First-principles data

With LDA, we obtain for cadmium telluride an average electron effective mass of 0.05 m₀. Measurements on it find an electron mass of 0.11 m_e (zincblende, 300 K).
With GGA-PBEsol, we obtain for potassium tetrabromoplatinate(II) (P4/mmm) (+2% biaxial strain parallel to (001)) an average electron effective mass of 0.73 m₀.
With GGA-PBEsol, we obtain for zinc blende silicon carbide an average electron effective mass of 0.29 m₀. Experiment gives it an electron mass of 0.32 m_e (3C, conductivity).
Calculations on rock salt barium telluride (-1% biaxial strain parallel to (110)) with WC (remark: doubtful) yield an average electron effective mass of 0.35 m₀.
With LDA, we obtain for fluorite CdF2 (Fm-3m) an average electron effective mass of 0.37 m₀. In the lab, it shows an electron mass of 0.4 m_e.
Calculations on ZnSiN2 (P3m1) (+2% biaxial strain in the (10-10) plane, other dimensions held) with GGA-PBE yield an average electron effective mass of 0.18 m₀.
With revPBE, we obtain for the magnesium mercury sulfide MgHgS2 (P-4m2) (-1% [001] uniaxial strain) an average electron effective mass of 0.17 m₀.
Calculations on zinc-blende AlAs (F-43m) (at 2 GPa) with revPBE yield an average electron effective mass of 0.31 m₀. Measurements on AlAs (F-43m) at ambient pressure find an electron mass of 0.71 m_e (low temperature).
Calculations on cubic boron arsenide (at 12 GPa) with LDA yield an average electron effective mass of 0.29 m₀.
With mBJ, we obtain for T2-MgAl2C2 (+1% [11-20] uniaxial strain) an average electron effective mass of 0.40 m₀.
Calculations on germanium carbide (R-3m) (-1.2% [0001] uniaxial strain) with GFN1-xTB (tight binding) yield an average electron effective mass of 0.16 m₀.
Calculations on Ca3NSb (Pm-3m) (+1.6% uniaxial strain along [001]) with TASK yield an average electron effective mass of 0.27 m₀.